{"formula": "Mg3LuSc2N3O3", "sg": "C2/m", "xc": "WC", "hole mass (harmonic mean over directions) [m_e]": 0.264}